Calculated properties

[r2SCAN on HSE06 geometries] zincblende gallium arsenide, Ga_As-S_As complex, defect charge 0, electron spin 1/2, point symmetry ~C1 (remark: sensitive to the k-mesh): total spin population on the As atoms = 0.41 electrons, total spin population on the Ga atoms = 0.59 electrons, total spin population on the S atoms = 0.00 electrons